Task: estimate the HSE06 hybrid DFT result for a substitutional Zn dopant next to the C interstitial (Zn(Si)–C(i)) in Si (charge -1, spin 1/2, about C2v symmetry, nucleus: Si with 4 Si at 2.36 to 2.37 Å, 4.99 Å from the atom with the most spin, mean of 4 alike) (remark: a lower, rearranged state exists; the isotropic part lacks core polarization).
Answer: principal ²⁹Si hyperfine value (smallest in size) -7.85 MHz, principal ²⁹Si hyperfine value (middle in size) -8.02 MHz and principal ²⁹Si hyperfine value (largest in size) -8.57 MHz